{"compound": "PdAuAg4", "space_group": "#12", "method": "PET-OMat-S (machine-learned potential)", "remark": "without LO-TO splitting", "highest Γ-point phonon frequency [cm^-1]": 165}
{"compound": "Ba3Sr3Ir3AlGa2", "space_group": "Cm", "method": "HSE06", "V/N [Å³/atom]": 35.2}
{"compound": "MgTi2C", "space_group": "#194", "system": "(10-10)-oriented surface, 13.3 Å thin film", "method": "r2SCAN", "electronic DOS in a window of about ±0.2 eV centered on the Fermi energy [states/eV per atom]": 0.686}
{"compound": "Co2Ni5Pt3Cu6", "space_group": "#1", "method": "EAM (force field)", "V/N [Å³/atom]": 11.6}
{"compound": "IrCo", "space_group": "#62", "system": "(010)-oriented surface, 8.4 Å thin film", "method": "r2SCAN+rVV10", "magnetic moment per atom [Bohr magnetons per atom]": 1.17}
{"compound": "ZrTiFe2", "space_group": "P4/mmm", "method": "PET-OMat-S (machine-learned potential)", "remark": "without LO-TO splitting", "highest Γ-point phonon frequency [cm^-1]": 327}
{"compound": "H4Al2Si2O9", "space_group": "#1", "method": "HSEsol", "computed E_gap [eV]": 6.94}
{"compound": "OsAl", "space_group": "Pm-3m", "system": "(110) surface, 8.5 Å film", "method": "PBEsol", "WF [eV]": 4.96}
{"compound": "ScCuSnS3", "space_group": "#36", "method": "HSE12", "computed E_gap [eV]": 2.29}
{"compound": "Cs2AsPS6", "space_group": "#44", "method": "HSE06", "bulk modulus B0 [GPa]": 7}
{"compound": "MoRuCoAl9", "space_group": "#1", "method": "PBEsol+DMFT", "max. long-lived d moment (PM state) [Bohr magnetons]": 0.712, "largest equal-time local magnetic moment of any d shell [Bohr magnetons]": 1.722}
{"compound": "Y2ScNiCu2Al3", "space_group": "#38", "system": "Sc_Y⁰ center, simulation box of 36 atoms", "method": "PBEsol", "electronic DOS in a window of about ±0.4 eV centered on the Fermi energy [states/eV per atom]": 0.723}